| compound | space group | system | method | remark | result |
|---|---|---|---|---|---|
| HfFe2Ge | #225 | V_Ge^{×}, 32-atom simulation cell | PBEsol+DMFT | - | maximum long-time d-shell magnetic moment in the paramagnetic phase 1.299 Bohr magnetons; highest instantaneous on-site magnetic moment of the d electrons 2.171 Bohr magnetons |
| Co3Pd | #139 | (100) face, t_film = 3.6 Å | PBEsol+DMFT | - | maximum long-time d-shell magnetic moment in the paramagnetic phase 1.813 Bohr magnetons; highest instantaneous on-site magnetic moment of the d electrons 1.937 Bohr magnetons |
| TaCrGaC | #164 | - | PBEsol+DMFT | - | maximum long-time d-shell magnetic moment in the paramagnetic phase 0.430 Bohr magnetons; highest instantaneous on-site magnetic moment of the d electrons 1.989 Bohr magnetons |
| Fe4CoB2Si | #69 | - | PBEsol+DMFT | - | maximum long-time d-shell magnetic moment in the paramagnetic phase 0.962 Bohr magnetons; highest instantaneous on-site magnetic moment of the d electrons 1.943 Bohr magnetons |
| stannite Cu2HgSnSe4 | - | Nb_Sn, 1 in every 4 substituted | PBEsol+DMFT | - | maximum long-time d-shell magnetic moment in the paramagnetic phase 0.541 Bohr magnetons; highest instantaneous on-site magnetic moment of the d electrons 1.756 Bohr magnetons |
| Co2Cu5 | #166 | - | PBEsol+DMFT | - | maximum long-time d-shell magnetic moment in the paramagnetic phase 0.856 Bohr magnetons; highest instantaneous on-site magnetic moment of the d electrons 1.627 Bohr magnetons |
| ordered Na0.5Li0.5MnCl3 | #146 | - | PBEsol+DMFT | - | maximum long-time d-shell magnetic moment in the paramagnetic phase 4.863 Bohr magnetons; highest instantaneous on-site magnetic moment of the d electrons 4.876 Bohr magnetons |
| NiPS | P21/c | (010) surface, 5.5 Å film | PBEsol+DMFT | - | maximum long-time d-shell magnetic moment in the paramagnetic phase 0.423 Bohr magnetons; highest instantaneous on-site magnetic moment of the d electrons 1.068 Bohr magnetons; quasiparticle mass enhancement 1.766 |
| LiLa2FeO6 | R-3 | S substituting for O, 16.7% S | PBEsol+DMFT | not the ground state | maximum long-time d-shell magnetic moment in the paramagnetic phase 3.088 Bohr magnetons; highest instantaneous on-site magnetic moment of the d electrons 3.327 Bohr magnetons |
| K4RhO5 | I4 | - | PBEsol+DMFT | - | maximum long-time d-shell magnetic moment in the paramagnetic phase 1.728 Bohr magnetons; highest instantaneous on-site magnetic moment of the d electrons 2.185 Bohr magnetons |
| Mn4OsGe | #65 | - | PBEsol+DMFT | - | maximum long-time d-shell magnetic moment in the paramagnetic phase 3.197 Bohr magnetons; highest instantaneous on-site magnetic moment of the d electrons 3.449 Bohr magnetons |
| Co2Ni3Cu2 | I4mm | (100) surface, 3.7 Å film | PBEsol+DMFT | - | maximum long-time d-shell magnetic moment in the paramagnetic phase 1.484 Bohr magnetons; highest instantaneous on-site magnetic moment of the d electrons 1.819 Bohr magnetons; quasiparticle mass enhancement 3.856 |